First-principles data

formula & symmetry & system & functional & remark & result & experiment \\
\hline
Yb2Ni12As7 & P-6 & Co substituting for Ni (9-fold site), 8.33% Co & r²SCAN & doubtful & density of states within about 0.4 eV of the Fermi energy 1.244 states/eV per atom & - \\
YNi4ZnSn2 & R-3m & (11-20) surface, 6.3 Å film & r²SCAN+rVV10 & doubtful & density of states within about 0.2 eV of the Fermi energy 0.574 states/eV per atom & - \\
Mo$_{2}$S$_{3}$Te & - & vanadium incorporated on the molybdenum sublattice (next to 4 S and 2 Te) in a sheet, 1 in every 12 substituted & r²SCAN+rVV10 & doubtful & VBM depth below vacuum 6.09 eV & - \\
MoV$_{2}$Si & Ama2, #40 & (110) slab, d$_{slab}$ = 7.7 Å & r²SCAN & - & workfunction 4.17 eV & - \\
Mg2CdZnTe4 & R3m & (11-20) surface, 4.5 Å film & HSE & - & conduction band minimum below the vacuum level 2.91 eV & - \\
Mg2Cd3Se3Te2 & R3m & (11-20) surface, 6.6 Å film & GGA-PBEsol & - & conduction band minimum below the vacuum level 3.83 eV & - \\
ErIr2Si2 & I4/mmm & Rh substituting for Ir, 10% Rh & TASK & doubtful: the cells may be in different spin or electronic states, so their differences needn't come from the stated change & density of states within about 0.4 eV of the Fermi energy 0.748 states/eV per atom; degree of spin polarisation around E$_{F}$ -65.34 %; total magnetic moment per cell 14.04 μB; maximum atom-resolved spin moment 2.746 μB & - \\
GaRh$_{3}$Sc$_{2}$ & P$\bar{3}$m1, #164 & (10$\bar{1}$0) slab, d$_{slab}$ = 3.8 Å & PBEsol+DMFT & - & largest persistent d-electron local moment in the paramagnet 0.040 μB; max. instantaneous d moment 1.171 μB; quasiparticle mass enhancement factor m*/m$_{b}$ 1.058 & - \\
Zn$_{2}$Hg$_{3}$SeTe$_{4}$ & Imm2, #44 & - & GGA-PBEsol & - & bulk modulus K 47 GPa & - \\
CuNaF$_{3}$ & Pnma, #62 & - & r²SCAN & - & electron effective mass m* 2.86 m_e & - \\
wurtzite-derived MgGeN$_{2}$ & - & silicon incorporated on the germanium sublattice, 1 in every 8 substituted & GGA-PBEsol & - & substitution energy -2.33 eV & - \\
VCuO$_{3}$ & Cm, #8 & (010) slab, d$_{slab}$ = 7.8 Å & GGA-PBEsol & - & total magnetic moment per atom 0.00 Bohr magnetons per atom & - \\
Sn$_{4}$RbCsBr$_{10}$ & I422, #97 & - & SevenNet-0+D3(BJ) (machine-learned potential) & - & Hill-averaged shear modulus G$_{H}$ 7.10 GPa; Hill-averaged Young's modulus 18.00 GPa; max. Γ phonon freq. (computed cell) 160.7 cm^-1; enthalpy of mixing ΔH$_{mix}$ from the I4/mcm end members RbSn$_{2}$Br$_{5}$ and CsSn$_{2}$Br$_{5}$ 0.676 meV per atom; ν$_{H}$ 0.268; speed of sound (longitudinal, polycrystalline) 2.194 km/s & - \\
columbite-type SnO$_{2}$ & - & (110) slab, d$_{slab}$ = 7.3 Å & GGA-PBEsol & - & VBM depth below vacuum 7.34 eV & SnO2 (P42/mnm): ionisation energy 7.9 eV (valence band maximum relative to vacuum) \\
AuAlS2 & C2/c & (001) surface, 5.8 Å film & GGA-PBEsol & - & VBM depth below vacuum 5.90 eV & - \\
MgSnBi2 & I-42d & (110) surface, 14.2 Å film & rev-vdW-DF2 & - & conduction band minimum below the vacuum level 4.38 eV & - \\
B2NP & P-4m2 & (100) surface, 7.2 Å film & HSE & - & VBM depth below vacuum 5.38 eV & - \\
Pt$_{5}$Zr$_{3}$ & P4/mmm, #123 & hafnium incorporated on the zirconium sublattice (14-fold site), 1 in every 12 substituted & SOGGA & doubtful: it includes the strain energy of another functional's geometry & substitution energy -0.18 eV & - \\
GaPd$_{7}$As$_{2}$Te$_{2}$ & I4/mmm, #139 & selenium incorporated on the tellurium sublattice, 1 in every 4 substituted & r²SCAN+SOC & doubtful: it includes the strain energy of another functional's geometry & substitution energy 0.19 eV & - \\
AuPd$_{9}$Mg$_{4}$P$_{4}$ & Cmmm, #65 & middle dopant pair & HSEsol & doubtful: it includes the strain energy of another functional's geometry & defect–defect interaction energy (negative if attractive) 0.003 eV & - \\
AuY$_{6}$Se$_{5}$ & C2/m, #12 & - & PET-MAD-S 1.6 (machine-learned potential) & - & lowest q = 0 optical phonon frequency ν$_{opt}$ (minus sign if imaginary) 63.86 cm^-1 & - \\
Lu2CAt2 & P-3m1 & sheet, 1 layer & rev-vdW-DF2 & doubtful: the gap is so narrow that the bands may be crossed or inverted & calculated minimum direct energy gap 0.971 eV & - \\
ZnMo$_{2}$ & P$\bar{3}$m1, #164 & (10$\bar{1}$0) slab, d$_{slab}$ = 19.1 Å & HSE & - & calculated band gap 0.00 eV & - \\
HgSe & Pnma, #62 & - & r²SCAN+rVV10 & - & calculated minimum direct energy gap 0.404 eV & HgSe (F-43m): band gap 0.0 eV (zero-gap material) \\